Calculated properties

protonolysis reaction InCl₃(g) + CH₃OH(g) → In(CH₃O)Cl₂(g) + HCl(g) by collision-limit rate theory on PW6B95-D3(BJ)//ωB97X-D3(BJ) (remark: the same calculation in ωB97M-V missed its lab check on rates; no saddle was found, and the real rate may be far lower) -> log10 of an upper bound on the rate constant in cm³ molecule⁻¹ s⁻¹ (100 °C, high-pressure limit) -20.8, log10 of an upper bound on the rate constant in cm³ molecule⁻¹ s⁻¹ (200 °C, high-pressure limit) -18.4, log10 of an upper bound on the rate constant in cm³ molecule⁻¹ s⁻¹ (300 °C, high-pressure limit) -16.8, log10 of an upper bound on the rate constant in cm³ molecule⁻¹ s⁻¹ (400 °C, high-pressure limit) -15.6
homogeneous gas reaction in which MoO₂F₂ and Al(CH₃)₂Cl swap ligands to yield MoO₂ClF and Al(CH₃)₂F by collision-limit rate theory on CCSD(T)//ωB97X-D3(BJ) (remark: not checked against measurements; no saddle was found, and the real rate may be far lower) -> log10 of an upper bound on the rate constant in cm³ molecule⁻¹ s⁻¹ (100 °C, high-pressure limit) -9.5, log10 of an upper bound on the rate constant in cm³ molecule⁻¹ s⁻¹ (200 °C, high-pressure limit) -9.5, log10 of an upper bound on the rate constant in cm³ molecule⁻¹ s⁻¹ (300 °C, high-pressure limit) -9.4, log10 of an upper bound on the rate constant in cm³ molecule⁻¹ s⁻¹ (400 °C, high-pressure limit) -9.4
homogeneous gas reaction in which AlCl₃ and BH₃ swap ligands to yield AlHCl₂ and BH₂Cl by collision-limit rate theory on r²SCAN-D4//ωB97X-D3(BJ) (remark: not checked against measurements; no saddle was found, and the real rate may be far lower) -> log10 of an upper bound on the rate constant in cm³ molecule⁻¹ s⁻¹ (100 °C, high-pressure limit) -14.7, log10 of an upper bound on the rate constant in cm³ molecule⁻¹ s⁻¹ (200 °C, high-pressure limit) -13.3, log10 of an upper bound on the rate constant in cm³ molecule⁻¹ s⁻¹ (300 °C, high-pressure limit) -12.4, log10 of an upper bound on the rate constant in cm³ molecule⁻¹ s⁻¹ (400 °C, high-pressure limit) -11.7
the gas-phase ligand exchange Ta(CH3)3Cl2 + AlH3 → TaH(CH3)3Cl + AlH2Cl by collision-limit rate theory on CCSD(T)//ωB97X-D3(BJ) (remark: not checked against measurements; no saddle was found, and the real rate may be far lower) -> log10 of an upper bound on the rate constant in cm³ molecule⁻¹ s⁻¹ (100 °C, high-pressure limit) -11.1, log10 of an upper bound on the rate constant in cm³ molecule⁻¹ s⁻¹ (200 °C, high-pressure limit) -10.4, log10 of an upper bound on the rate constant in cm³ molecule⁻¹ s⁻¹ (300 °C, high-pressure limit) -9.9, log10 of an upper bound on the rate constant in cm³ molecule⁻¹ s⁻¹ (400 °C, high-pressure limit) -9.7